r2SCAN+D3(BJ) gives the (001) face of baryte (BaSO₄) (10.7 Å film) an electron affinity (EA) of 0.79 eV.
r²SCAN predicts that a neutral In vacancy in LaInAl (Pnma) (24-atom cell) has an electronic density of states near the Fermi level (within about 0.4 eV) of 0.662 states/eV per atom.
PET-OMat-S (machine-learned potential) predicts that BaCaMnCoO₅ (I4/mmm) has a modulus of rigidity (Hill average) of 29.83 GPa, an E_Hill of 82.05 GPa, a largest normal-mode wavenumber at the simulation cell's Brillouin-zone center of 490.8 cm⁻¹, a ΔE_mix vs. P4/mmm BaCaMn₂O₅ and P4/mmm BaCaCo₂O₅ of -7.233 meV atom⁻¹, a Hill-averaged Poisson ratio of 0.375 and an aggregate compressional wave velocity V_P of 5.327 km s⁻¹.
r²SCAN predicts that TaWCo₄ (101̄0) (P6₃mc) (12.1 Å film) has an electronic density of states near the Fermi level (within about 0.2 eV) of 1.308 states/eV per atom.
GGA-PBEsol predicts that HfTaAg (P4/nmm) has a volume per atom of 18.4 A^3/atom.
GGA-PBEsol predicts that S substituting for N (site 2 of 2) in MgSc3N (P1) (1 in 6) has a substitution energy of 0.63 eV.
GGA-PBEsol gives a (100)-oriented slab of PdCu₃ (about 7 Å thick, with Cd for the outermost Cu) an average nearest-neighbor distance of 2.584 Å, a thickness excluding van der Waals radii of 7.392 Å and a nearest-neighbour separation between a substitutional atom and the host film of 2.642 Å.
TASK gives Fr₂Se₃ (110) (Cmc2₁) (13.0 Å film) an electron affinity (EA) of 1.66 eV.
HSE gives AgCu₂BiF₈ (I422) a computed electronic gap between occupied and empty levels of 3.661 eV and a largest atomic spin magnetic moment of 0.823 μB.
vdW-DF3-opt1 gives a (110)-oriented slab of Zr₅NO₂ (about 10 Å thick (on the ordered crystal's own axes)) an electronic density of states near the Fermi level (within about 0.2 eV) of 0.692 states/eV per atom.
r²SCAN predicts that a tin-for-lithium substitution in antifluorite Li₂O (3.12% Sn) has a lattice parameter a of 4.690 Å, an average nearest-neighbor distance at the 4-coordinate dopant site of 2.352 Å and a ΔV/V (per-atom volumes) of 7.892 %.
GGA-PBEsol predicts that RbAlO2 (I-42d) has a hole eff. mass (directional harmonic avg.) of 1.801 m0, a modulus of rigidity (Hill average) of 30.29 GPa, an E_Hill of 79.80 GPa, a C11 of 153.2 GPa and a C12 of 22.76 GPa.
r²SCAN gives CaPb₂SnTeS₃ (Pm) a computed bandgap of 0.63 eV.
HSEsol gives a sheet of Sc2O2ClBr (remark: doubtful) an electron affinity (EA) of 3.46 eV.
GGA-PBEsol predicts that Ba₄CaAg (P4/mmm) has an E_f of -0.06 eV atom⁻¹.
LDA predicts that FeCo₅Al₆ (010) (Cmmm) (6.0 Å film) (remark: doubtful: it includes the strain energy of another functional's geometry) has a specific surface energy of 2.73 J/m².
optB88-vdW gives a sulfur-for-selenium substitution (site 2 of 3) in Ba₂GeSe₄ (P2₁/m) (1 in 16) (remark: doubtful: it includes the strain energy of another functional's geometry) a substitution energy of -0.32 eV.
HISS gives Y₆NiBr₁₀ (010) (P1̄) (8.1 Å film) a valence band maximum below the vacuum level of 4.28 eV.
HSE gives Mn₂Rh₃Si (010) (Cmmm) (6.3 Å film) an electronic density of states near the Fermi level (within about 0.2 eV) of 0.299 states/eV per atom, a spin polarization near the Fermi level of 9.60 % and a largest atomic spin magnetic moment of 4.412 μB.
MS-B86bl predicts that a molybdenum-for-niobium substitution in NbV₂ (Fd3̄m) (1 in 8) (remark: doubtful: it includes the strain energy of another functional's geometry) has a substitution energy of 0.05 eV.
AM05 predicts that Ta₂WB₂ (100) (P4/mbm) (12.1 Å film) has a work function Φ of 3.82 eV.
PET-OMat-S (machine-learned potential) gives ordered Mg₀.₂Zn₀.₈Zr (P4/mmm) a C44 of 63.72 GPa, a Hill-averaged Poisson ratio of 0.350, an aggregate compressional wave velocity V_P of 4.502 km s⁻¹, an aggregate shear-wave velocity V_S of 2.164 km s⁻¹ and an elastic Debye temperature θ_D of 270.1 K.
MGGAC predicts that La₃ZrO (Pm3̄m) has an electronic density of states near the Fermi level (within about 0.4 eV) of 1.000 states/eV per atom.
SG4 predicts that SrAgAuSiTe₃Se (P1) (remark: doubtful: the cell and its end members may not have kept one structure) has a ΔE_mix vs. P1 SrAg₂SiTe₃Se and P1 SrAu₂SiTe₃Se of -9.447 meV atom⁻¹.
r²SCAN gives IrRh₂S₈ (P1̄) an average distance d_avg from Rh to the 6 nearest atoms of 2.393 Å.
GGA-PBEsol predicts that ScTiPd₂ (P4/mmm) has a frequency of the lowest Γ-point optical mode (negative values denote imaginary frequencies) of 90.62 cm⁻¹.
SevenNet-l3i5 (machine-learned potential) gives Pd4Au7 (P-1) (remark: without LO-TO splitting) a highest-frequency Γ mode without LO–TO splitting of 139 cm⁻¹.
r²SCAN predicts that ordered In₀.₂Ga₀.₈As (100) (I4̄m2) (4.1 Å film) has a valence band maximum below the vacuum level of 5.29 eV.
r²SCAN predicts that IrCoPtAl (110) (P4mm) (3.9 Å film) has an average nearest-neighbor distance of 2.498 Å, a separation of the film's two opposite outermost atomic planes of 2.294 Å and a shortest nearest-neighbor distance of 2.481 Å.
rVV10 gives a two-dimensional (2D) nanosheet of Sb₂AsS₂ (C2/m) (2 layers) a valence band maximum below the vacuum level of 4.52 eV.
r²SCAN predicts that V9Mo2 (C2/m) has a lattice parameter a of 12.45 Å, a length of lattice vector b of 4.287 Å, a unit-cell parameter c of 6.490 Å, a calculated density of 7.193 g/cc, an average nearest-neighbor distance of 2.545 Å and a ∠(a, c) of the conventional cell of 119.9 degrees.
sX-LDA predicts that Sr₂SiF₈ (001) (C2/m) (4.4 Å film) has a computed bandgap of 8.60 eV.